Relaxed structures from a DFT study of a neutral As atom on Si's site in clean Si(001)-2×1, strained by +1.5% in its plane

They can include metastable forms, forms that only their symmetry keeps from distorting, and reference structures, such as a clean host or a free molecule. Many lattices were held, and may come from another functional. Learned potentials proposed many of the starting structures, and made any amorphous part.

A slab (1 As, 32 H and 223 Si atoms, net moment 1 μB), relaxed in r2SCAN+rVV10 with the first 64 atoms held:
256
Lattice="15.6054 0 0 0 15.6054 0 0 0 30" pbc="T T F"
H 1.144 1.951 6
H 2.758 1.951 6
H 5.045 1.951 6
H 6.659 1.951 6
H 8.946 1.951 6
H 10.56 1.951 6
H 12.848 1.951 6
H 14.462 1.951 6
H 1.144 5.852 6
H 2.758 5.852 6
H 5.045 5.852 6
H 6.659 5.852 6
H 8.946 5.852 6
H 10.56 5.852 6
H 12.848 5.852 6
H 14.462 5.852 6
H 1.144 9.753 6
H 2.758 9.753 6
H 5.045 9.753 6
H 6.659 9.753 6
H 8.946 9.753 6
H 10.56 9.753 6
H 12.848 9.753 6
H 14.462 9.753 6
H 1.144 13.655 6
H 2.758 13.655 6
H 5.045 13.655 6
H 6.659 13.655 6
H 8.946 13.655 6
H 10.56 13.655 6
H 12.848 13.655 6
H 14.462 13.655 6
Si 0 1.951 6.955
Si 3.901 1.951 6.955
Si 7.803 1.951 6.955
Si 11.704 1.951 6.955
Si 0 5.852 6.955
Si 3.901 5.852 6.955
Si 7.803 5.852 6.955
Si 11.704 5.852 6.955
Si 0 9.753 6.955
Si 3.901 9.753 6.955
Si 7.803 9.753 6.955
Si 11.704 9.753 6.955
Si 0 13.655 6.955
Si 3.901 13.655 6.955
Si 7.803 13.655 6.955
Si 11.704 13.655 6.955
Si 0 0 8.3
Si 3.901 0 8.3
Si 7.803 0 8.3
Si 11.704 0 8.3
Si 0 3.901 8.3
Si 3.901 3.901 8.3
Si 7.803 3.901 8.3
Si 11.704 3.901 8.3
Si 0 7.803 8.3
Si 3.901 7.803 8.3
Si 7.803 7.803 8.3
Si 11.704 7.803 8.3
Si 0 11.704 8.3
Si 3.901 11.704 8.3
Si 7.803 11.704 8.3
Si 11.704 11.704 8.3
Si 1.951 0 9.638
Si 5.852 0 9.647
Si 9.754 0 9.638
Si 13.655 0 9.648
Si 1.95 3.901 9.638
Si 5.852 3.901 9.647
Si 9.753 3.901 9.638
Si 13.655 3.902 9.647
Si 1.951 7.803 9.638
Si 5.852 7.802 9.647
Si 9.754 7.803 9.638
Si 13.655 7.803 9.647
Si 1.95 11.704 9.638
Si 5.852 11.704 9.647
Si 9.753 11.704 9.638
Si 13.655 11.704 9.647
Si 1.951 1.951 10.977
Si 5.853 1.95 10.994
Si 9.755 1.951 10.978
Si 13.655 1.952 10.995
Si 1.95 5.852 10.977
Si 5.853 5.852 10.994
Si 9.755 5.852 10.977
Si 13.656 5.852 10.994
Si 1.95 9.753 10.977
Si 5.852 9.753 10.993
Si 9.755 9.753 10.977
Si 13.655 9.753 10.994
Si 1.951 13.654 10.977
Si 5.853 13.655 10.994
Si 9.755 13.655 10.977
Si 13.655 13.654 10.995
Si 7.814 1.949 12.329
Si 0.011 1.951 12.33
Si 3.892 1.951 12.328
Si 11.695 1.952 12.33
Si 0.011 5.852 12.33
Si 3.892 5.851 12.328
Si 7.814 5.851 12.328
Si 11.696 5.852 12.329
Si 0.01 9.753 12.33
Si 3.892 9.755 12.328
Si 7.813 9.753 12.328
Si 11.695 9.754 12.33
Si 0.011 13.654 12.33
Si 3.892 13.656 12.328
Si 7.814 13.656 12.328
Si 11.695 13.654 12.33
Si 0.01 0 13.674
Si 3.884 0 13.672
Si 7.815 -0.001 13.675
Si 11.689 0.001 13.672
Si 0.018 3.902 13.673
Si 3.892 3.901 13.672
Si 7.823 3.9 13.67
Si 11.696 3.903 13.675
Si 0.009 7.802 13.673
Si 3.882 7.803 13.669
Si 7.815 7.802 13.671
Si 11.689 7.803 13.672
Si 0.018 11.702 13.674
Si 3.892 11.705 13.673
Si 7.823 11.704 13.67
Si 11.696 11.704 13.675
Si 1.947 0 15.045
Si 5.847 0 14.986
Si 9.752 0 15.046
Si 13.651 0 14.988
Si 1.957 3.899 15.047
Si 5.86 3.895 14.983
Si 9.759 3.899 15.047
Si 13.662 3.9 14.99
Si 1.948 7.803 15.045
Si 5.846 7.803 14.981
Si 9.751 7.802 15.045
Si 13.65 7.802 14.989
Si 1.957 11.706 15.047
Si 5.86 11.71 14.984
Si 9.758 11.706 15.047
Si 13.662 11.705 14.99
Si 5.854 1.949 16.32
Si 13.658 1.95 16.322
Si 5.854 5.85 16.309
Si 13.656 5.852 16.32
Si 5.854 9.755 16.309
Si 13.656 9.753 16.32
Si 5.854 13.657 16.32
Si 13.658 13.656 16.321
Si 1.95 1.949 16.401
Si 9.759 1.949 16.402
Si 1.946 5.854 16.4
Si 9.762 5.854 16.4
Si 1.946 9.752 16.4
Si 9.762 9.751 16.4
Si 1.95 13.656 16.402
Si 9.759 13.656 16.402
Si 3.944 1.947 17.701
Si 7.764 1.944 17.7
Si 11.751 1.95 17.706
Si 15.565 1.949 17.706
Si 3.951 5.828 17.695
Si 7.758 5.834 17.694
Si 11.75 5.849 17.708
Si 15.562 5.851 17.706
Si 3.95 9.776 17.695
Si 7.758 9.772 17.694
Si 11.75 9.756 17.708
Si 15.562 9.756 17.706
Si 3.944 13.658 17.701
Si 7.764 13.662 17.7
Si 11.751 13.656 17.706
Si 15.565 13.658 17.706
Si 3.983 0 19.047
Si 11.791 0 19.049
Si 7.733 3.892 19.045
Si 15.525 3.9 19.047
Si 3.926 7.801 18.997
Si 7.828 7.803 19.003
Si 11.789 7.802 19.045
Si 15.565 7.803 19.044
Si 7.732 11.714 19.045
Si 15.526 11.707 19.046
Si 7.777 0 19.053
Si 15.574 0.001 19.054
Si 3.928 3.891 19.053
Si 11.744 3.898 19.051
Si 3.928 11.713 19.053
Si 11.745 11.707 19.051
Si 1.985 0 20.27
Si 9.793 0.001 20.271
Si 1.917 3.896 20.274
Si 9.73 3.894 20.267
Si 1.967 7.802 20.279
Si 9.798 7.803 20.292
Si 1.917 11.71 20.273
Si 9.73 11.713 20.267
Si 5.884 0 20.504
Si 13.687 0 20.517
Si 5.828 3.884 20.494
Si 13.631 3.899 20.514
As 5.882 7.802 20.501
Si 13.683 7.802 20.518
Si 5.828 11.72 20.494
Si 13.632 11.707 20.514
Si 1.957 1.947 21.584
Si 9.759 1.949 21.582
Si 1.948 5.847 21.577
Si 9.757 5.84 21.579
Si 1.948 9.758 21.575
Si 9.758 9.767 21.578
Si 1.957 13.659 21.585
Si 9.76 13.658 21.582
Si 5.859 1.945 21.906
Si 13.662 1.951 21.906
Si 5.849 5.794 21.938
Si 13.658 5.849 21.902
Si 5.85 9.809 21.937
Si 13.658 9.756 21.901
Si 5.859 13.661 21.905
Si 13.663 13.655 21.906
Si 3.788 1.846 23.112
Si 11.589 1.852 23.115
Si 0.13 2.047 23.115
Si 7.931 2.049 23.11
Si 0.124 5.754 23.114
Si 7.94 5.751 23.115
Si 11.584 5.941 23.11
Si 3.763 5.963 23.11
Si 3.763 9.641 23.108
Si 11.584 9.665 23.11
Si 0.125 9.848 23.112
Si 7.941 9.854 23.113
Si 0.13 13.556 23.115
Si 7.93 13.557 23.108
Si 3.789 13.761 23.111
Si 11.589 13.754 23.115
Si 8.803 0 23.832
Si 2.919 3.896 23.823
Si 10.705 3.896 23.833
Si 1.002 7.8 23.829
Si 8.792 7.803 23.84
Si 2.921 11.71 23.819
Si 10.704 11.711 23.832
Si 1.006 15.604 23.834
Si 3.232 0 24.526
Si 11.028 0.001 24.517
Si 0.695 3.903 24.516
Si 8.475 3.895 24.531
Si 3.23 7.803 24.542
Si 11.019 7.803 24.5
Si 0.699 11.698 24.511
Si 8.473 11.711 24.529

A slab (1 As, 32 H and 223 Si atoms, net moment 1 μB), relaxed in r2SCAN+rVV10 with the first 64 atoms held:
256
Lattice="15.6054 0 0 0 15.6054 0 0 0 30" pbc="T T F"
H 1.144 1.951 6
H 2.758 1.951 6
H 5.045 1.951 6
H 6.659 1.951 6
H 8.946 1.951 6
H 10.56 1.951 6
H 12.848 1.951 6
H 14.462 1.951 6
H 1.144 5.852 6
H 2.758 5.852 6
H 5.045 5.852 6
H 6.659 5.852 6
H 8.946 5.852 6
H 10.56 5.852 6
H 12.848 5.852 6
H 14.462 5.852 6
H 1.144 9.753 6
H 2.758 9.753 6
H 5.045 9.753 6
H 6.659 9.753 6
H 8.946 9.753 6
H 10.56 9.753 6
H 12.848 9.753 6
H 14.462 9.753 6
H 1.144 13.655 6
H 2.758 13.655 6
H 5.045 13.655 6
H 6.659 13.655 6
H 8.946 13.655 6
H 10.56 13.655 6
H 12.848 13.655 6
H 14.462 13.655 6
Si 0 1.951 6.955
Si 3.901 1.951 6.955
Si 7.803 1.951 6.955
Si 11.704 1.951 6.955
Si 0 5.852 6.955
Si 3.901 5.852 6.955
Si 7.803 5.852 6.955
Si 11.704 5.852 6.955
Si 0 9.753 6.955
Si 3.901 9.753 6.955
Si 7.803 9.753 6.955
Si 11.704 9.753 6.955
Si 0 13.655 6.955
Si 3.901 13.655 6.955
Si 7.803 13.655 6.955
Si 11.704 13.655 6.955
Si 0 0 8.3
Si 3.901 0 8.3
Si 7.803 0 8.3
Si 11.704 0 8.3
Si 0 3.901 8.3
Si 3.901 3.901 8.3
Si 7.803 3.901 8.3
Si 11.704 3.901 8.3
Si 0 7.803 8.3
Si 3.901 7.803 8.3
Si 7.803 7.803 8.3
Si 11.704 7.803 8.3
Si 0 11.704 8.3
Si 3.901 11.704 8.3
Si 7.803 11.704 8.3
Si 11.704 11.704 8.3
Si 1.95 0 9.639
Si 5.852 0 9.648
Si 9.753 0 9.638
Si 13.654 0 9.648
Si 1.951 3.901 9.639
Si 5.852 3.901 9.647
Si 9.754 3.901 9.638
Si 13.655 3.901 9.647
Si 1.95 7.802 9.638
Si 5.852 7.803 9.647
Si 9.753 7.803 9.638
Si 13.654 7.803 9.647
Si 1.951 11.704 9.639
Si 5.852 11.705 9.647
Si 9.754 11.704 9.638
Si 13.655 11.704 9.647
Si 1.95 1.95 10.978
Si 5.852 1.95 10.995
Si 9.754 1.951 10.978
Si 13.654 1.951 10.995
Si 1.95 5.852 10.978
Si 5.852 5.852 10.994
Si 9.754 5.852 10.978
Si 13.654 5.852 10.994
Si 1.949 9.753 10.978
Si 5.851 9.753 10.994
Si 9.753 9.753 10.977
Si 13.654 9.753 10.994
Si 1.949 13.654 10.979
Si 5.851 13.655 10.995
Si 9.753 13.654 10.978
Si 13.654 13.654 10.995
Si 3.891 1.949 12.329
Si 7.813 1.949 12.329
Si 0.009 1.951 12.33
Si 11.694 1.951 12.331
Si 0.009 5.851 12.33
Si 3.891 5.851 12.328
Si 7.812 5.85 12.328
Si 11.695 5.853 12.33
Si 0.008 9.753 12.33
Si 3.891 9.754 12.328
Si 7.812 9.754 12.328
Si 11.694 9.754 12.33
Si 0.009 13.654 12.331
Si 3.89 13.656 12.329
Si 7.812 13.655 12.329
Si 11.694 13.655 12.33
Si 0.015 0 13.673
Si 3.889 0 13.675
Si 7.82 -0.001 13.672
Si 11.694 0 13.674
Si 0.008 3.902 13.675
Si 3.882 3.901 13.671
Si 7.813 3.9 13.673
Si 11.687 3.903 13.674
Si 0.015 7.802 13.672
Si 3.89 7.803 13.671
Si 7.822 7.802 13.669
Si 11.696 7.803 13.674
Si 0.008 11.702 13.675
Si 3.882 11.705 13.671
Si 7.813 11.704 13.673
Si 11.687 11.703 13.674
Si 1.952 0 15.045
Si 5.857 0 14.987
Si 9.758 0 15.045
Si 13.659 0 14.989
Si 1.946 3.899 15.046
Si 5.845 3.894 14.984
Si 9.748 3.899 15.046
Si 13.648 3.9 14.99
Si 1.954 7.802 15.044
Si 5.858 7.802 14.982
Si 9.758 7.803 15.044
Si 13.66 7.802 14.991
Si 1.946 11.706 15.046
Si 5.845 11.71 14.985
Si 9.748 11.706 15.046
Si 13.649 11.705 14.991
Si 5.851 1.948 16.321
Si 13.653 1.95 16.322
Si 5.851 5.85 16.31
Si 13.655 5.851 16.321
Si 5.851 9.755 16.31
Si 13.655 9.754 16.321
Si 5.851 13.657 16.321
Si 13.653 13.656 16.323
Si 1.945 1.949 16.401
Si 9.755 1.949 16.401
Si 1.943 5.854 16.399
Si 9.759 5.854 16.4
Si 1.943 9.751 16.4
Si 9.76 9.752 16.4
Si 1.945 13.656 16.401
Si 9.755 13.656 16.401
Si 3.939 1.944 17.699
Si 7.761 1.947 17.7
Si 11.745 1.947 17.707
Si 15.56 1.95 17.706
Si 3.946 5.833 17.694
Si 7.756 5.829 17.694
Si 11.748 5.849 17.707
Si 15.561 5.848 17.708
Si 3.946 9.771 17.694
Si 7.756 9.777 17.694
Si 11.748 9.755 17.707
Si 15.561 9.757 17.709
Si 3.939 13.661 17.699
Si 7.762 13.659 17.7
Si 11.745 13.658 17.707
Si 15.56 13.655 17.706
Si 7.724 0.001 19.046
Si 15.523 0 19.049
Si 3.969 3.891 19.044
Si 11.783 3.898 19.049
Si 3.878 7.802 19.002
Si 7.782 7.803 18.996
Si 11.748 7.803 19.044
Si 15.525 7.803 19.044
Si 3.969 11.713 19.044
Si 11.783 11.707 19.049
Si 3.928 0 19.051
Si 11.738 0 19.055
Si 7.775 3.891 19.052
Si 15.565 3.898 19.051
Si 7.775 11.714 19.052
Si 15.565 11.707 19.052
Si 1.915 0 20.273
Si 9.722 0.001 20.27
Si 1.973 3.893 20.268
Si 9.785 3.897 20.275
Si 1.91 7.802 20.292
Si 9.742 7.804 20.279
Si 1.973 11.711 20.268
Si 9.785 11.71 20.274
Si 5.821 0 20.501
Si 13.627 -0.001 20.516
Si 5.875 3.884 20.49
Si 13.679 3.898 20.515
As 5.825 7.802 20.498
Si 13.631 7.802 20.517
Si 5.875 11.721 20.491
Si 13.679 11.706 20.515
Si 1.947 1.948 21.584
Si 9.748 1.947 21.584
Si 1.948 5.838 21.578
Si 9.758 5.849 21.575
Si 1.948 9.765 21.579
Si 9.757 9.758 21.577
Si 1.948 13.657 21.583
Si 9.749 13.659 21.583
Si 5.845 1.945 21.901
Si 13.652 1.949 21.906
Si 5.854 5.794 21.932
Si 13.656 5.849 21.901
Si 5.853 9.811 21.933
Si 13.655 9.755 21.902
Si 5.844 13.66 21.901
Si 13.653 13.655 21.905
Si 7.913 1.846 23.107
Si 0.118 1.853 23.117
Si 3.778 2.046 23.109
Si 11.578 2.042 23.113
Si 3.767 5.751 23.111
Si 11.584 5.76 23.111
Si 0.123 5.939 23.11
Si 7.94 5.959 23.105
Si 7.939 9.645 23.106
Si 0.121 9.664 23.111
Si 11.583 9.846 23.112
Si 3.765 9.853 23.112
Si 3.777 13.557 23.11
Si 11.579 13.564 23.112
Si 0.119 13.751 23.115
Si 7.914 13.759 23.106
Si 2.907 -0.001 23.836
Si 10.696 0 23.837
Si 1.002 3.895 23.837
Si 8.785 3.893 23.82
Si 2.916 7.802 23.839
Si 10.704 7.803 23.833
Si 1.002 11.707 23.835
Si 8.784 11.711 23.819
Si 0.681 -0.002 24.514
Si 8.465 -0.001 24.522
Si 3.236 3.894 24.527
Si 11.009 3.904 24.502
Si 0.689 7.8 24.498
Si 8.472 7.802 24.53
Si 3.235 11.71 24.527
Si 11.007 11.704 24.499

A slab (1 As, 32 H and 223 Si atoms, net moment 1 μB), relaxed in r2SCAN+rVV10 with the first 64 atoms held:
256
Lattice="15.6054 0 0 0 15.6054 0 0 0 30" pbc="T T F"
H 1.144 1.951 6
H 2.758 1.951 6
H 5.045 1.951 6
H 6.659 1.951 6
H 8.946 1.951 6
H 10.56 1.951 6
H 12.848 1.951 6
H 14.462 1.951 6
H 1.144 5.852 6
H 2.758 5.852 6
H 5.045 5.852 6
H 6.659 5.852 6
H 8.946 5.852 6
H 10.56 5.852 6
H 12.848 5.852 6
H 14.462 5.852 6
H 1.144 9.753 6
H 2.758 9.753 6
H 5.045 9.753 6
H 6.659 9.753 6
H 8.946 9.753 6
H 10.56 9.753 6
H 12.848 9.753 6
H 14.462 9.753 6
H 1.144 13.655 6
H 2.758 13.655 6
H 5.045 13.655 6
H 6.659 13.655 6
H 8.946 13.655 6
H 10.56 13.655 6
H 12.848 13.655 6
H 14.462 13.655 6
Si 0 1.951 6.955
Si 3.901 1.951 6.955
Si 7.803 1.951 6.955
Si 11.704 1.951 6.955
Si 0 5.852 6.955
Si 3.901 5.852 6.955
Si 7.803 5.852 6.955
Si 11.704 5.852 6.955
Si 0 9.753 6.955
Si 3.901 9.753 6.955
Si 7.803 9.753 6.955
Si 11.704 9.753 6.955
Si 0 13.655 6.955
Si 3.901 13.655 6.955
Si 7.803 13.655 6.955
Si 11.704 13.655 6.955
Si 0 0 8.3
Si 3.901 0 8.3
Si 7.803 0 8.3
Si 11.704 0 8.3
Si 0 3.901 8.3
Si 3.901 3.901 8.3
Si 7.803 3.901 8.3
Si 11.704 3.901 8.3
Si 0 7.803 8.3
Si 3.901 7.803 8.3
Si 7.803 7.803 8.3
Si 11.704 7.803 8.3
Si 0 11.704 8.3
Si 3.901 11.704 8.3
Si 7.803 11.704 8.3
Si 11.704 11.704 8.3
Si 1.951 0 9.641
Si 5.852 0 9.647
Si 9.754 0 9.639
Si 13.655 0 9.647
Si 1.95 3.901 9.639
Si 5.852 3.901 9.647
Si 9.753 3.901 9.638
Si 13.654 3.901 9.647
Si 1.951 7.803 9.638
Si 5.852 7.802 9.647
Si 9.754 7.803 9.638
Si 13.655 7.803 9.647
Si 1.951 11.704 9.639
Si 5.852 11.704 9.647
Si 9.753 11.704 9.638
Si 13.655 11.705 9.647
Si 1.951 1.951 10.981
Si 5.853 1.95 10.995
Si 9.754 1.951 10.979
Si 13.655 1.951 10.995
Si 1.951 5.852 10.978
Si 5.853 5.852 10.993
Si 9.753 5.852 10.977
Si 13.655 5.852 10.994
Si 1.951 9.752 10.978
Si 5.853 9.753 10.993
Si 9.754 9.753 10.977
Si 13.655 9.753 10.993
Si 1.951 13.654 10.981
Si 5.853 13.655 10.995
Si 9.754 13.655 10.979
Si 13.655 13.655 10.995
Si 7.813 1.949 12.33
Si 0.008 1.95 12.331
Si 3.894 1.951 12.331
Si 11.695 1.951 12.33
Si 0.009 5.852 12.329
Si 3.893 5.852 12.329
Si 7.813 5.851 12.328
Si 11.694 5.851 12.328
Si 0.009 9.752 12.329
Si 3.893 9.752 12.329
Si 7.813 9.752 12.328
Si 11.695 9.754 12.328
Si 0.008 13.654 12.331
Si 3.894 13.654 12.331
Si 7.813 13.655 12.33
Si 11.695 13.655 12.33
Si 0.009 -0.001 13.675
Si 3.886 0 13.674
Si 7.813 -0.001 13.676
Si 11.686 0 13.673
Si 0.017 3.903 13.673
Si 3.894 3.904 13.674
Si 7.821 3.901 13.672
Si 11.695 3.902 13.674
Si 0.01 7.802 13.673
Si 3.886 7.802 13.673
Si 7.812 7.801 13.672
Si 11.687 7.803 13.67
Si 0.017 11.701 13.673
Si 3.894 11.701 13.674
Si 7.821 11.702 13.671
Si 11.695 11.703 13.673
Si 1.948 -0.001 15.045
Si 5.848 0 14.991
Si 9.75 -0.001 15.047
Si 13.648 -0.001 14.988
Si 1.955 3.901 15.043
Si 5.861 3.902 14.989
Si 9.758 3.897 15.045
Si 13.659 3.903 14.99
Si 1.948 7.802 15.044
Si 5.849 7.802 14.989
Si 9.749 7.802 15.043
Si 13.648 7.802 14.987
Si 1.955 11.703 15.043
Si 5.861 11.702 14.988
Si 9.758 11.706 15.044
Si 13.659 11.701 14.99
Si 5.854 1.953 16.321
Si 13.656 1.951 16.319
Si 5.853 5.853 16.324
Si 13.655 5.856 16.322
Si 13.655 9.748 16.323
Si 5.853 9.751 16.323
Si 5.854 13.651 16.32
Si 13.656 13.653 16.319
Si 9.755 1.95 16.402
Si 1.952 1.951 16.397
Si 1.951 5.851 16.396
Si 9.754 5.851 16.395
Si 1.951 9.753 16.396
Si 9.754 9.752 16.395
Si 1.952 13.653 16.397
Si 9.755 13.654 16.402
Si 7.761 1.95 17.704
Si 11.748 1.949 17.702
Si 15.566 1.949 17.699
Si 3.944 1.953 17.7
Si 3.942 5.847 17.702
Si 7.769 5.838 17.705
Si 11.74 5.837 17.705
Si 15.565 5.851 17.701
Si 3.942 9.756 17.701
Si 7.768 9.766 17.706
Si 11.74 9.765 17.705
Si 15.566 9.754 17.701
Si 3.944 13.651 17.699
Si 7.762 13.654 17.703
Si 11.749 13.652 17.702
Si 15.566 13.655 17.699
Si 3.984 -0.002 19.034
Si 7.769 -0.001 19.044
Si 15.574 -0.001 19.042
Si 15.523 3.9 19.039
Si 3.981 7.801 19.032
Si 7.735 7.802 19.027
Si 11.815 7.801 19.026
Si 15.571 7.802 19.04
Si 3.936 11.704 19.049
Si 15.523 11.705 19.039
Si 11.788 15.603 19.04
Si 3.936 3.9 19.05
Si 7.726 3.895 19.057
Si 11.741 3.895 19.056
Si 7.727 11.709 19.057
Si 11.741 11.707 19.056
Si 1.916 3.9 20.261
Si 9.728 3.878 20.277
Si 1.983 7.801 20.262
As 9.78 7.799 20.304
Si 1.916 11.705 20.259
Si 9.728 11.724 20.276
Si 1.987 15.603 20.255
Si 9.786 15.603 20.252
Si 5.823 3.897 20.514
Si 13.632 3.895 20.51
Si 5.866 7.801 20.517
Si 13.692 7.801 20.522
Si 5.823 11.705 20.513
Si 13.633 11.706 20.51
Si 5.877 15.603 20.497
Si 13.687 15.603 20.501
Si 1.951 1.947 21.569
Si 9.767 1.926 21.575
Si 1.947 5.851 21.573
Si 1.948 9.754 21.569
Si 1.952 13.655 21.571
Si 9.768 13.675 21.576
Si 9.757 5.768 21.662
Si 9.757 9.832 21.659
Si 5.85 1.94 21.893
Si 13.653 1.943 21.894
Si 13.658 5.845 21.899
Si 5.837 5.851 21.899
Si 5.838 9.751 21.898
Si 13.659 9.756 21.898
Si 5.85 13.66 21.893
Si 13.655 13.658 21.895
Si 3.779 1.845 23.106
Si 11.586 1.835 23.101
Si 0.12 2.044 23.102
Si 7.927 2.018 23.085
Si 0.121 5.747 23.112
Si 7.896 5.802 23.12
Si 3.77 5.955 23.112
Si 11.609 5.969 23.134
Si 3.77 9.649 23.11
Si 11.608 9.634 23.132
Si 7.897 9.8 23.119
Si 0.124 9.851 23.109
Si 0.121 13.553 23.105
Si 7.926 13.58 23.085
Si 3.78 13.759 23.108
Si 11.588 13.765 23.102
Si 2.903 3.896 23.834
Si 10.761 3.905 23.795
Si 0.995 7.798 23.84
Si 2.904 11.708 23.835
Si 10.759 11.697 23.795
Si 0.999 15.601 23.835
Si 8.822 15.601 23.832
Si 8.801 7.801 23.892
Si 8.535 3.904 24.396
Si 8.532 11.696 24.401
Si 3.225 0 24.521
Si 0.678 3.892 24.514
Si 3.22 7.803 24.527
Si 0.677 11.704 24.515
Si 11.046 15.603 24.539
Si 11.048 7.802 24.562
